Calculated properties

- triclinic In$_{10}$CdGeTe$_{13}$Se$_5$ (P1): r2SCAN+rVV10 bulk elastic modulus 24 GPa
- monoclinic HgBi$_2$O$_4$ (C2/m): HSE theoretical E$_g$ (direct) 3.55 eV, theoretical E$_g$ (with SOC) 3.21 eV
- hexagonal PbInNb$_{12}$Si$_4$C$_6$ (P-6): r²SCAN density ρ 7.64 g/cc, formation energy with respect to competing phases 124 meV per atom, cohesive energy E$_c$ 6.64 eV per atom, DOS at the Fermi level 0.41 per eV per atom
- tetragonal ThNi$_2$Bi$_2$Y$_2$O$_4$ (I4/mmm): r2SCAN+rVV10 ΔH$_f$ -2.38 eV per atom
- monoclinic WBa$_2$O$_2$N$_2$ (P2$_1$/c): HSE theoretical band gap 4.05 eV
- cubic SnPd$_6$Zr (Fm-3m), (111)-oriented surface: r²SCAN γ$_{surf}$ 1.51 J m⁻²
- tetragonal Pt$_{11}$Ni$_{13}$ (I4/mmm): r²SCAN V/N 13.0 Å3/atom
- tetragonal Bi$_2$Ru$_8$Zr$_5$Sc (P4/mmm): r2SCAN+rVV10 total magnetic moment per atom 0.00 μB/atom
- SrLaAlTiO6 (P4mm): r²SCAN bulk elastic modulus 196 GPa
- CsTi9N12 (C2/m): r2SCAN+rVV10 density ρ 4.22 g/cc, formation energy with respect to competing phases 77 meV per atom, cohesive energy E$_c$ 6.32 eV per atom, DOS at the Fermi level 0.27 per eV per atom
- KC6Sb3 (P-3m1): r²SCAN ΔH$_f$ -0.05 eV per atom
- orthorhombic Be$_2$PoTe (Pmc2$_1$): r2SCAN+rVV10 density ρ 6.23 g/cc, formation energy with respect to competing phases 9 meV per atom, cohesive energy E$_c$ 3.46 eV per atom
- monoclinic SnSi$_2$O$_6$ (C2/c), (111)-oriented surface: r²SCAN E$_{vac}$ − E$_{VBM}$ 7.78 eV
- triclinic AgIn$_7$V$_7$O$_{32}$Cl (P1): r2SCANh V/N 13.7 Å3/atom
- trigonal ReCu$_2$Cl$_6$ (P321): r2SCAN+rVV10 modulus of rigidity 11 GPa, elastic modulus (E) 30 GPa
- Na5WSbSe8 (C2), (10-1) surface: r2SCAN+rVV10 γ$_{surf}$ 0.32 J m⁻²
- cubic GaLa$_3$N (Pm-3m): r2SCAN+rVV10 density ρ 6.45 g/cc, formation energy with respect to competing phases -35 meV per atom, cohesive energy E$_c$ 5.08 eV per atom, DOS at the Fermi level 0.44 per eV per atom
- cubic Ir$_2$Th (Fd-3m), compare: mixture: LDA against the same mixture relaxed again energy above the competing phase assemblage in the local-density approximation -37 meV per atom
- tetragonal CrZnMg$_2$N$_4$ (I-42m): r2SCAN+rVV10 V/N 11.6 Å3/atom
- rhombohedral Ti$_2$Al$_6$Mg$_6$SrO$_{20}$ (R-3): r2SCAN+U bulk elastic modulus 173 GPa
- Cd4Ti8N7 (P-3m1): GGA-PBEsol density ρ 6.86 g/cc, formation energy with respect to competing phases 20 meV per atom, DOS at the Fermi level 0.40 per eV per atom
- α-copper(I) gallium oxide: r2SCAN+U+rVV10 ΔH$_f$ -1.61 eV per atom
- triclinic Nb$_{12}$Ga$_3$MnO$_{35}$F (P1): HSE theoretical band gap 3.23 eV
- monoclinic BiCsTe$_2$ (C2/c): r2SCAN+rVV10 V/N 47.9 Å3/atom